Relaxed structures from a DFT study of the recoil ejection of Br from the surface of β-Si3N4(0001) with 6.0 NH2 and 6.0 NH per nm², then modified (NH2 replaced by Br: 0.7 per nm²)

They can include metastable forms, forms that only their symmetry keeps from distorting, and reference structures, such as a clean host or a free molecule. Many lattices were held, and may come from another functional. Learned potentials proposed many of the starting structures, and made any amorphous part.

A slab (1 Br, 43 H, 68 N and 45 Si atoms), relaxed in r2SCAN with the first 60 atoms held:
157
Lattice="13.1581 0 0 -6.5791 11.3953 0 0 0 23.3" pbc="T T F"
H 10.907 0.976 2
H 6.859 1.361 2
H 1.971 1.461 2
H 4.328 4.775 2
H 0.28 5.159 2
H 8.55 5.26 2
H -2.251 8.573 2
H 6.859 8.958 2
H 1.971 9.058 2
H 4.546 1.866 2.36
H -0.657 2.727 2.36
H 9.269 3.005 2.359
H -2.033 5.664 2.36
H 5.922 6.525 2.36
H 2.689 6.803 2.359
H 4.546 9.463 2.36
H -0.657 10.323 2.36
H -3.89 10.602 2.359
N 8.772 0 3.197
Si 10.487 0.212 3.197
Si 7.731 1.379 3.197
Si 1.52 2.207 3.197
N -0.203 2.392 3.197
N 4.609 2.426 3.197
N 8.752 2.779 3.197
N 2.193 3.798 3.197
Si 3.908 4.011 3.197
Si 1.152 5.177 3.197
Si 8.099 6.006 3.197
N -1.97 6.225 3.197
N 6.376 6.191 3.197
N 2.173 6.577 3.197
N -4.386 7.597 3.197
Si -2.672 7.809 3.197
Si 7.731 8.975 3.197
Si 1.52 9.804 3.197
N -0.203 9.989 3.197
N 4.609 10.023 3.197
N -4.406 10.375 3.197
N 4.386 0 4.649
N 10.985 1.02 4.649
N 1.97 1.372 4.649
N 6.783 1.406 4.649
Si 5.059 1.591 4.649
Si -1.152 2.42 4.649
Si 9.251 3.586 4.649
N -2.193 3.799 4.649
N 4.406 4.818 4.649
N 0.203 5.205 4.649
N 8.549 5.171 4.649
Si -1.52 5.389 4.649
Si 5.427 6.218 4.649
Si 2.672 7.384 4.649
N 4.386 7.597 4.649
N -2.173 8.617 4.649
N 1.97 8.969 4.649
N 6.782 9.003 4.649
Si 5.059 9.188 4.649
Si -1.152 10.017 4.649
Si -3.908 11.183 4.649
Si 10.489 0.2 6.098
Si 7.737 1.39 6.101
Si 1.509 2.208 6.102
N -0.22 2.384 6.094
N 4.62 2.413 6.095
N 8.76 2.791 6.096
N 2.193 3.799 6.128
Si 3.914 3.998 6.102
Si 1.159 5.189 6.103
Si 8.085 6.008 6.102
N -1.96 6.211 6.095
N 6.359 6.189 6.095
N 2.181 6.59 6.093
N -4.386 7.597 6.129
Si -2.664 7.796 6.102
Si 7.74 8.988 6.102
Si 1.504 9.802 6.101
N -0.22 9.986 6.096
N 4.621 10.013 6.098
N -4.399 10.391 6.095
N 2.192 11.394 6.126
N 4.387 -0.001 7.649
N 10.983 1.008 7.567
N 1.965 1.381 7.552
N 6.794 1.418 7.553
Si 5.073 1.587 7.557
Si -1.156 2.415 7.557
Si 9.248 3.606 7.553
N -2.193 3.799 7.649
N 4.412 4.799 7.557
N 0.218 5.217 7.556
N 8.533 5.178 7.556
Si -1.5 5.386 7.558
Si 5.415 6.203 7.556
Si 2.665 7.395 7.557
N 4.386 7.596 7.649
N -2.17 8.598 7.557
N 1.951 8.969 7.553
N 6.798 9.015 7.557
Si 5.082 9.177 7.553
Si -1.166 10.002 7.557
Si -3.911 11.2 7.556
N -0.144 2.41 8.916
N 4.572 2.454 8.942
N 8.742 2.725 8.928
N 6.422 6.216 8.936
N -2.012 6.255 8.936
N 2.166 6.523 8.936
N -0.161 10.003 8.94
N 4.569 10.044 8.941
N -4.41 10.325 8.933
Si 10.45 0.189 8.983
Si 7.715 1.362 9.017
Si 1.542 2.205 9.02
Si 3.9 4.026 9.023
Si 1.141 5.154 9.026
Si 8.116 6.008 9.021
Si -2.681 7.825 9.024
Si 7.724 8.961 9.025
Si 1.53 9.79 9.019
N 2.182 11.389 9.141
N 2.197 3.797 9.182
N -4.386 7.596 9.185
H 4.15 1.82 9.626
H -2.386 5.618 9.64
H 2.918 6.488 9.628
H 6.077 6.89 9.624
H 4.169 9.411 9.639
H -3.667 10.307 9.635
H -0.502 10.673 9.633
H 9.399 2.83 9.699
H -0.536 2.947 9.689
N 6.744 1.282 10.437
N 2.101 1.378 10.429
N 4.337 4.93 10.427
N 0.152 5.099 10.435
N 8.657 5.175 10.436
N -2.243 8.72 10.432
N 6.726 8.896 10.432
N 2.111 8.991 10.427
H 1.727 0.449 10.585
H 6.063 2.016 10.585
H 8.252 4.268 10.632
H 5.318 5.138 10.571
H -0.487 5.866 10.602
H 1.806 8.045 10.613
H -1.263 8.922 10.582
H 6.098 9.672 10.605
Br 11.02 1.091 11.011
H 7.255 1.063 11.285
H 2.027 1.934 11.274
H 3.891 4.625 11.284
H 0.626 4.816 11.284
H 8.664 5.749 11.272
H -2.699 8.423 11.287
H 7.221 8.639 11.279
H 2.149 9.556 11.268
